DFT results

We ran PBE+D3(BJ) on β-silicon nitride(0001) (t_film = 5.9 Å) and found that its E_vac − E_VBM is 6.02 eV. When trigonal GaBN₂(11-20) in P3m1 (t_film = 5.7 Å) is calculated with vdW-DF-cx, the E_vac − E_VBM is 5.20 eV. We ran HSE06@PBE on A-type yttrium oxide(11-20) (t_film = 3.7 Å) and found that its E_vac − E_VBM is 5.82 eV. We ran DFT (PBEsol) on hexagonal zinc sulfide(11-20) (t_film = 3.8 Å) and found that its E_vac − E_VBM is 6.31 eV. Experiment gives ZnS (phase not stated) an ionisation energy of 7.5 eV (photothreshold). We ran DFT-LDA on tetragonal ordered Sn₀.₅Ge₀.₅Te(110) in P4/mmm (t_film = 12.2 Å) and found that its E_vac − E_VBM is 4.35 eV. When a two-dimensional crystal of monoclinic ordered Hf₀.₅Zr₀.₅S₂ in C2/m (1 ML) is calculated with HSE06@PBE, the E_vac − E_VBM is 6.96 eV. When rhombohedral PbCdSeTe(11-20) in R3m (t_film = 8.7 Å) is calculated with revPBE, the E_vac − E_VBM is 5.02 eV. When a two-dimensional crystal of ordered GaTe₀.₅Se₀.₂₅S₀.₂₅ is calculated with HSE06 hybrid DFT (remark: doubtful), the E_vac − E_VBM is 5.29 eV. We ran rev-vdW-DF2 on a two-dimensional crystal of rhombohedral CdP₂SnS₆ in R-3 (1 ML) and found that its E_vac − E_VBM is 5.90 eV. When the (010) facet of orthorhombic niobium pentoxide (Nb₂O₅) in Pmmn (t_film = 19.3 Å) is calculated with LAK, the E_vac − E_VBM is 6.07 eV. In the lab, Nb2O5 (phase not stated) shows an ionisation energy of 7.79 eV. When orthorhombic Si₃GeSn₂(100) in Imm2 (hydrogen-terminated film, 8.2 Å thick) is calculated with DFT-LDA, the E_vac − E_VBM is 4.62 eV. When the (001) surface of GeSi3O8 in Immm (9.1 Å film) is calculated with HSE06@PBE, the E_vac − E_VBM is 8.83 eV. We ran DFT (PBEsol) on rhombohedral Al₂B₃As₅(11-20) in R3m (t_film = 3.6 Å) and found that its E_vac − E_VBM is 5.52 eV. We ran DFT (PBE) on the (100) facet of monoclinic magnesium metagermanate (MgGeO₃) in C2/m (t_film = 11.6 Å) and found that its E_vac − E_VBM is 6.78 eV. When rhombohedral ZnInAlO₄(11-20) in R3m (t_film = 4.9 Å) is calculated with HSE06 hybrid DFT, the E_vac − E_VBM is 6.59 eV. We ran DFT-LDA on a sheet of Hf2S3Se in Cm (2 layers) (remark: doubtful) and found that its E_vac − E_VBM is 6.08 eV. When delafossite copper indium oxide(11-20) (t_film = 8.4 Å) is calculated with DFT (PBE), the E_vac − E_VBM is 4.59 eV. We ran DFT (PBE) on rutile hafnium oxide(001) (t_film = 8.1 Å) and found that its E_vac − E_VBM is 5.21 eV. When a film, in (110) orientation, of cesium iodide (CsI) (thickness ≈ 10 Å) is calculated with r2SCAN meta-GGA, the E_vac − E_VBM is 5.15 eV. We ran MS2 on the (110) surface of monoclinic NaOH in P21/m (9.4 Å film) and found that its E_vac − E_VBM is 4.44 eV. When wurtzite Si₀.₅Ge₀.₅(10-10) in P6₃mc (hydrogen-terminated film, 10.3 Å thick) is calculated with DFT (PBE), the E_vac − E_VBM is 4.44 eV. We ran DFT (PBEsol) on rhombohedral InGaS₃(11-20) in R3c (t_film = 6.4 Å) and found that its E_vac − E_VBM is 6.30 eV. We ran SCAN on the (100) facet of argutite (germanium dioxide) (t_film = 20.1 Å) and found that its E_vac − E_VBM is 8.72 eV. We ran PW91 on monoclinic Ge₃SSeTe(010) in Cm (t_film = 10.0 Å) and found that its E_vac − E_VBM is 5.04 eV.